| Crystal | Symmetry | Method | Result |
|---|---|---|---|
| NiCrV<sub>4</sub>O<sub>12</sub> | P1, no. 1 | r2SCAN+U | hole eff. mass (9° from c) 1.4 m₀; hole effective mass at 17° from the normal to the bc plane 6.7 m₀; m<sub>h</sub>* (⊥ ac plane) 28 m₀ |
| V2ZnGa | P4/mmm | r2SCAN | mean Bader basin volume V<sub>Bader</sub> of V 12.1 Å³; mean Bader basin volume V<sub>Bader</sub> of Zn 15.1 Å³; mean Bader basin volume V<sub>Bader</sub> of Ga 16.9 Å³ |
| Rb<sub>2</sub>MgSnSe<sub>4</sub> | I-42m, no. 121 | r2SCAN+rVV10 | E_above_hull 0.0 meV atom⁻¹; E<sub>coh</sub> per atom 3.40 eV/atom; calculated density 4.44 g cm⁻³; E<sub>form</sub> (SOC) -1.181 eV/atom |
| AgFe(CO<sub>3</sub>)<sub>2</sub> | R-3, no. 148 | r2SCAN+U | Ag 4d orbital occupancy per atom 9.9; DOS-weighted average of E − E<sub>VBM</sub> over occupied Ag 4d states -1.08 eV; Fe 3d orbital occupancy per atom 5.6; DOS-weighted average of E − E<sub>VBM</sub> over occupied Fe 3d states -6.70 eV; C 2p orbital occupancy per atom 1.4; DOS-weighted average of E − E<sub>VBM</sub> over occupied C 2p states -7.18 eV |